Computed values

| Compound | Symmetry | System | Theory | Result |
|---|---|---|---|---|
| tetragonal Rh₄Co₅ | #139 | (110) slab, d_slab = 10.8 Å | rev-vdW-DF2 | density of states within about 0.2 eV of the Fermi energy 1.561 states/eV per atom; spin polarization P close to the Fermi level -29.41 %; maximum atom-resolved spin moment 1.840 μB |
| tetragonal Ni₄Cu₃Al | #139 | (100) slab, d_slab = 7.2 Å | PBEsol | density of states within about 0.2 eV of the Fermi energy 0.789 states/eV per atom |
| hexagonal Nb₂ZnAl₃ | #194 | (101̄0) slab, d_slab = 13.3 Å | optB88-vdW | density of states within about 0.2 eV of the Fermi energy 0.535 states/eV per atom |
| tetragonal MgSc₅Ir₄ | #123 | (110) slab, d_slab = 8.9 Å | optB88-vdW | density of states within about 0.2 eV of the Fermi energy 0.732 states/eV per atom |